ZnSn₂O₅ [Cmcm] by r²SCAN (remark: the crystal is unstable) => O₂ release energy 5.27 eV per molecule